Task: estimate the r2SCAN result for TaZr3C2N2 (space group Cmmm).
Answer: density 8.735 g/cm³, mean distance to the nearest neighbour 2.270 Å, lattice constant a 6.479 Å, lattice constant b 9.197 Å, lattice constant c 3.233 Å and mean distance from the Ta site to its 6 nearest neighbours 2.248 Å

Q: What does PET-MAD-S 1.6 (machine-learned potential) give for ZrMo5C6 (space group P4/mmm)?
A: The bulk modulus is 291 GPa.

Q: What does LDA give for Cu2MnSiSe4 (space group I-42m)?
A: The net magnetic moment is 0.62 μB/atom.

Q: What does HSE06 give for Pb6SSe5 (space group C2/m)?
A: The volume is 28.9 Å³/atom.

Task: estimate the HSE06 result for TaNbCu3Al3 (space group P4mm) ((001) biaxial strain, ε = +3%).
Answer: density of states within about 0.2 eV of the Fermi level 0.381 states/eV per atom, energy relative to the unstrained cell 17.23 meV/atom and mean in-plane stress, positive in tension 5.604 GPa

Q: What does PET-MAD-S 1.6 (machine-learned potential) give for CaMg5Bi4 (space group P-3m1)?
A: The shear modulus (Hill average) is 18.95 GPa, the Young's modulus (Hill average) is 48.68 GPa, the elastic constant C11 is 66.16 GPa, the elastic constant C12 is 32.06 GPa, the elastic constant C13 is 19.07 GPa and the elastic constant C33 is 67.37 GPa.

Q: What does r2SCAN give for MnCo5As (space group P4/mmm) (remark: doubtful: it relaxed to a cell whose proportions differ from the given one's by over 8%)?
A: The formation energy is 0.11 eV/atom.

Task: estimate the r2SCAN result for Hf2PbAs3 (space group P-4m2).
Answer: volume 20.9 Å³/atom

Q: What does r2SCAN give for FeCu3 (space group P4/mmm)?
A: The density of states within about 0.4 eV of the Fermi level is 0.672 states/eV per atom, the shear modulus (Hill average) is 55.77 GPa, the Young's modulus (Hill average) is 149.4 GPa, the elastic constant C11 is 191.0 GPa, the elastic constant C12 is 150.3 GPa and the elastic constant C13 is 128.4 GPa.

Task: estimate the rMS-RPBEl result for Rh3NiGa2 (space group P-3m1) (+1.5% shear strain between [0001] and [11-20]).
Answer: calculated band gap 0.00 eV

Task: estimate the PBEsol result for Mg2Cd3S3Se2 (space group R3m) ((0001) biaxial strain, ε_∥ = +3%, ε_⊥ = 0).
Answer: energy relative to the unstrained cell 16.81 meV/atom and mean in-plane stress, positive in tension 3.358 GPa

Q: What does mTASK give for SrPb2O2I2 (space group C2/m)?
A: The calculated smallest direct gap is 4.103 eV.

Q: What does r2SCAN give for Sn3Ge5 (space group I-42m)?
A: The formation energy is 0.31 eV/atom.

Q: What does PBEsol give for MnCo2Ga3 (space group P4/mmm)?
A: The bulk modulus is 176 GPa.

Task: estimate the PET-OMAD-S (machine-learned potential) result for Na2ZnPbSeS3 (space group Cm).
Answer: bulk modulus 34 GPa

Task: estimate the PBEsol result for CdSnZn2Te4 (space group I-4).
Answer: lowest optical phonon at the zone centre (negative if imaginary) 25.06 cm⁻¹

Q: What does r2SCAN give for MoIr2Cu (space group P4/mmm)?
A: The resistivity from phonons at 300 K (in the basal plane) is 13.55 μΩ cm, the resistivity from phonons at 300 K (along c) is 19.64 μΩ cm, the electron-phonon coupling constant λ is 0.689 and the electrons' mean free path at 300 K is 4.196 nm.

Q: What does M06-SX give for BeCN2 (space group I-4m2)?
A: The calculated smallest direct gap is 5.871 eV.

Q: What does r2SCAN give for TiZrBi (space group I4/mmm)?
A: The lowest optical phonon at the zone centre (negative if imaginary) is 62.95 cm⁻¹.

Q: What does PBEsol give for PtTe5 (space group P2/m)?
A: The volume is 28.2 Å³/atom.

Q: What does r2SCAN give for AlB4P3As2 (space group R3m) (at p = 6 GPa)?
A: The volume is 13.5 Å³/atom.

Q: What does r2SCAN give for InPdCu2Sn8 (space group I4/mmm) (remark: without LO-TO splitting)?
A: The highest zone-center phonon frequency is 152 cm-1.

Task: estimate the MS-PBEl result for Ba2N2Te (space group C2/m).
Answer: volume 28.7 Å³/atom

Task: estimate the PBEsol result for Ni2CuAl (space group I-4m2).
Answer: elastic Debye temperature 458.4 K